SnSi5C6 in P3m1, +0.75% biaxial strain in the (0001) plane
functional: PW91
calculated bandgap: 0.9 eV